Simulation summary

* a-Al2O3 with an OH site density of 7.2 sites/nm², reaction C6H6O3P* + H* → C6H6 + HO3P* at a full inhibitor layer of phenylphosphonic acid (bound by PhPO3H2 + OH* → PC6H6O3* + H2O; 3.6 per nm²), in-plane cell area 1.11 nm²: HSE06-D3(BJ)//r²SCAN+rVV10 (remark: r2SCAN+rVV10 missed its lab check on layers' densities and losses; one patch of a glass that a learned potential made; the slab has a lower form) ΔEr (products adsorbed on the surface) -0.38 eV, E_rxn, separated final state 0.23 eV, energy cost of desorbing the volatile by-product 0.60 eV
* gas-phase reaction SbI3 + HF → SbFI2 + HI: ωB97M(2)//PBE0-D3(BJ) (remark: not checked against measurements) reaction enthalpy at 298 K 39.6 kJ mol⁻¹